Simulation summary

Formula	Space group	System	Functional	Remark	Result
gas-phase reaction W(NtBu)2(NMe2)2 → W(NtBu)2(NMe2) + NMe2	-	-	ωB97M-V//PBE0-D3(BJ)	not checked against measurements	enthalpy of bond dissociation at 298 K 344.5 kJ/mol; Gibbs free energy change of the reaction at 298 K and 1 bar 285 kJ/mol; Gibbs free energy change of the reaction at 500 K and 1 bar 244 kJ/mol; Gibbs free energy change of the reaction at 700 K and 1 bar 203 kJ/mol
cyclo[CH(SiI₃)CHCHCHCH]* → cyclo[CH(SiI₂)CHCHCHCH]* + I* on Si-terminated IrSi(011) (b < a < c)	-	-	optB88-vdW//rev-vdW-DF2	not checked against measurements	ΔE_rxn (species adsorbed separately) -2.04 eV
the aqueous cleavage of the Si-Si bond of Si(SiH3)(OH)2-SiH3 (a cluster model of silicon) by HF with acetic acid	-	3 further explicit waters, etchant at 1 mol/L, its parts already together, associative path	PBE0-D3(BJ)/SMD//B3LYP-D4	this method missed its lab check	ΔG‡(25 °C, largest rise from reactants or any earlier minimum) 68.0 kJ/mol; log10 of the pseudo-first-order Eyring rate constant per bond in s⁻¹ at 25 °C and 1 mol/L preassociated etchant 0.9
ScAl7N8	Cm	Ni on Sc's site, an ordered alloy	DD-RSH-CAM	this method missed its lab check	highest stable defect charge state 1 e; lower limit of the stable charge states -1 e
wurtzite Al0.75Sc0.25N with Y on 12.5% of the cation sites	-	stress-free, one quasi-random Al30Sc12Y6N48 cell	r²SCAN+rVV10	this method missed its lab check	high-frequency dielectric constant perpendicular to the c axis 5.13; ε_∞ parallel to c 5.35
O interstitial in amorphous In-Ga-Zn-O (In:Ga:Zn = 2:1:2)	-	at a site where it rests at charge 0 as a peroxide ion, with O bonded to Ga at 1.93 Å, In at 2.32 Å, In at 2.50 Å, and O bonded to Ga at 1.99 Å, Zn at 2.05 Å, Fermi level at the conduction band minimum, against ½O2	HSE06	a learned potential made the glass; not checked against measurements, and a related check on crystals missed; one site in one model	energy of formation for charge state 0 0.93 eV
aqueous [RuF4(H2O)2]⁻	-	octahedral, doublet	B3LYP-D4/C-PCM with no outer waters	-	highest harmonic frequency 3783 cm^-1
Sb adsorbed on free-standing monolayer 1T-SnS₂	-	-	HSE06	depends on the cell's size; such values missed their lab check	ε(1+/0) − E_v 2.04 eV; E_c − ε(1+/0) 0.49 eV; defect level ε(+1/0) with respect to the vacuum level -5.40 eV
zinc monoxide	-	Ta replacing Zn, defects of charge +3 at 1 × 10²⁰ cm⁻³, no scattering by free electrons or holes	PBEsol (partly with r²SCAN force constants) + T-matrix and Boltzmann transport	the same calculation in r2SCAN missed its lab check on dopants that give free carriers	average inverse relaxation time for phonon-defect scattering at 1.5 THz (mass term only) 8.0 ns⁻¹; average inverse relaxation time for phonon-defect scattering at 2 THz (mass term only) 68 ns⁻¹; average inverse relaxation time for phonon-defect scattering at 3 THz (mass term only) 27 ns⁻¹; average inverse relaxation time for phonon-defect scattering at 4 THz (mass term only) 22 ns⁻¹
clean Si(001)-2×1 with rebonded SB steps	-	reaction SiH3Cl(g) → SiH2Cl* + H* (dissociative adsorption) at two neighbouring rebonded atoms at a step's foot (bare Si and bare Si), 4.73 nm² cell	HSE06-D3(BJ)//r²SCAN+rVV10	r2SCAN+rVV10 missed its lab check on barriers; a structure isn't fully relaxed; the steps were kept buckled, though a level form with spins is lower in some methods	reverse activation barrier E_a(rev) 2.07 eV
amorphous InGaZnO4 of low density (5.24 g/cm³)	-	In atom (bonded to 5 O at 2.06 to 2.45 Å), defect-free, quenched sample 1	r²SCAN	such values missed their lab check, which had only other elements; a learned potential made the glass; the sign means little, as η is near 1	C_Q(¹¹⁵In) -231 MHz; electric field gradient asymmetry parameter 0.90
an isolated pair of neutral Li and In atoms	-	lowest electronic state found, relative to the separate atoms	scalar-relativistic Hartree-Fock	not checked against measurements	interaction energy ΔE_int at 2.4 Å -0.085 eV